DFT-PBE predicts that a sheet of TaWS2Se2 (remark: doubtful) has a work function of 5.72 eV.
DFT-PBE predicts that a two-dimensional (2D) nanosheet of NiTe (nickel telluride) has a work function of 4.48 eV.
DFT-PBE gives a two-dimensional (2D) nanosheet of MoReS₂Se₂ a work function of 4.30 eV.
DFT-r2SCAN predicts that a two-dimensional (2D) nanosheet of NbSe₂ (niobium selenide) has a work function of 5.72 eV.
DFT-PBE gives a two-dimensional (2D) nanosheet of CoBr₂ (cobalt bromide) (fixed CoCl₂ cell) a work function of 5.53 eV.
DFT-PBEsol predicts that a two-dimensional (2D) nanosheet of MoTiS₂Te₂ (remark: doubtful) has a work function of 4.75 eV.
DFT-PBEsol gives a two-dimensional (2D) nanosheet of SbVSe₄ (in-plane uniaxial ε = +1.6%, ⊥ shortest lattice translation, other dimensions kept constant) a work function of 5.32 eV.
DFT-PBEsol gives a two-dimensional (2D) nanosheet of HfTe₅ (hafnium telluride) (in-plane εxx = εyy = +3%) (remark: doubtful) a work function of 4.68 eV.
DFT-r2SCAN gives a sheet of MoReSe4 (+0.75% biaxial strain in its plane) a work function of 4.46 eV.
WC predicts that a two-dimensional (2D) nanosheet of C (in-plane εxx = εyy = -0.8%) (remark: doubtful) has a work function of 4.22 eV.
RPBE predicts that a sheet of HfSnS2Te2 (-1.5% uniaxial strain in its plane, at right angles to a shortest lattice vector) (remark: doubtful) has a work function of 5.20 eV.
DFT-r2SCAN gives a two-dimensional (2D) nanosheet of FeNbSe₄ (iron niobium selenide) a work function of 4.95 eV.
DFT-PBEsol predicts that a two-dimensional (2D) nanosheet of SnTiSSe₃ (remark: doubtful) has a work function of 5.72 eV.
DFT (LDA) predicts that a two-dimensional (2D) nanosheet of WHfTe₄ (tungsten hafnium telluride) has a work function of 5.27 eV.
WC predicts that a two-dimensional (2D) nanosheet of TaSe₂ (tantalum selenide) (uniaxial ΔL/L0 = -1% along the in-plane direction orthogonal to a shortest lattice vector) has a work function of 5.41 eV.
DFT-PBEsol gives a two-dimensional (2D) nanosheet of SnSTe (remark: doubtful) a work function of 4.97 eV.
DFT-r2SCAN gives a two-dimensional (2D) nanosheet of WNbSTe₃ (remark: doubtful) a work function of 4.87 eV.
vdW-DF-C09 predicts that a two-dimensional (2D) nanosheet of HfSnS₂Se₂ (in-plane εxx = εyy = -0.8%) has a work function of 6.07 eV.
DFT-PBE predicts that a sheet of TiSnSe4 (-1% biaxial strain in its plane) has a work function of 5.84 eV.
DFT-r2SCAN predicts that a two-dimensional (2D) nanosheet of CuTe (copper telluride) (in-plane εxx = εyy = +0.5%) has a work function of 4.55 eV.
SCAN gives a two-dimensional (2D) nanosheet of Hf₃TaS₆Se₂ a work function of 5.27 eV.
DFT (LDA) gives a two-dimensional (2D) nanosheet of MoReS₄ (molybdenum rhenium sulfide) (uniaxially strained by +0.5% along a shortest lattice vector) a work function of 4.72 eV.
RPBE gives a sheet of W2SSe3 a work function of 5.04 eV.
r²SCAN+SOC predicts that a two-dimensional (2D) nanosheet of ZrSnSe₄ (zirconium tin selenide) has a work function of 6.12 eV.